Simulation summary

Within DFT (PBE), TiGe<sub>2</sub>O<sub>6</sub> (space group C2, No. 5) is found to have a ρ<sub>calc</sub> of 3.31 g/cc, an energy above the convex hull of competing phases of 19 meV atom⁻¹ and an energy of cohesion of 5.56 eV atom⁻¹.

Ta<sub>3</sub>Nb<sub>2</sub>S<sub>2</sub> (space group I4/mmm, No. 139) was studied in r2SCAN meta-GGA, where its ΔH<sub>f</sub> equals -0.7 eV atom⁻¹.

TiVO3 (space group R-3) was studied in HSE06 hybrid DFT, where its calculated minimum direct band gap equals 1.66 eV.

KTcF6 (space group R-3) was studied in r2SCAN meta-GGA, where its bulk modulus K equals 20 GPa.